Li2MgSi (P63mc)
functional: r²SCAN
density: 1.60 g/cm³
signed distance to the hull of all other phases (positive above): -26 meV atom⁻¹
cohesive energy of the solid: 2.66 eV atom⁻¹
density of states at the Fermi energy: 0.07 per eV per atom

Cl1 I1 Tl1 (R-3m, no. 166)
functional: r2SCAN+rVV10
density: 4.70 g/cm³
cohesive energy of the solid: 2.42 eV atom⁻¹